DFT results

We ran a collision-limit estimate on CCSD(T)//PBE0-D3(BJ) on the gas-phase reaction HfCp(NMe2)3 → HfCp(NMe2)2 + NMe2 (remark: not checked against measurements) and found that its log10(k∞,max/s⁻¹) at 200 °C is -21.9, its log10(k∞,max/s⁻¹) at 300 °C is -14.6 and its log10(k∞,max/s⁻¹) at 400 °C is -9.5.
We ran a collision-limit estimate on PBE0-D3(BJ) on the gas-phase reaction SnH3(tBu) → SnH3 + tBu (remark: not checked against measurements) and found that its log10(k∞,max/s⁻¹) at 200 °C is -5.9, its log10(k∞,max/s⁻¹) at 300 °C is -1.6 and its log10(k∞,max/s⁻¹) at 400 °C is 1.5.
We ran a collision-limit estimate on PBE0-D3(BJ) on the gas-phase reaction Rh(EtCp)(chd) → Rh(EtCp) + chd (chd: 1,3-cyclohexadiene) (remark: not checked against measurements) and found that its log10(k∞,max/s⁻¹) at 200 °C is -15.3, its log10(k∞,max/s⁻¹) at 300 °C is -8.9 and its log10(k∞,max/s⁻¹) at 400 °C is -4.4.
When the gas-phase reaction Hf(CH2SiMe3)Cl3 → HfCl3 + CH2SiMe3 is calculated with a collision-limit estimate on ωB97M(2)//PBE0-D3(BJ) (remark: not checked against measurements), the log10(k∞,max/s⁻¹) at 200 °C is -18.0, the log10(k∞,max/s⁻¹) at 300 °C is -11.4 and the log10(k∞,max/s⁻¹) at 400 °C is -6.8.